DFT results

Within r2SCAN, BePb4S3Se2 in #139 is found to have a calculated min. direct gap of 1.227 eV.
Within r2SCAN+D3(BJ), C10H4N4S4 in #14 is found to have an effective mass of electrons of 3.11 m_0.
Within rSCAN, PbZnTe2 in #160 (remark: doubtful) is found to have an effective mass of electrons of 0.18 m_0.
Within PBEsol, MoZrTi2O8 in #89 is found to have a density of states within about 0.4 eV of the Fermi energy of 0.238 states/eV per atom, an electron spin polarization in an energy window around EF of 43.14 % and a largest local spin magnetic moment μ_spin of 1.509 μB.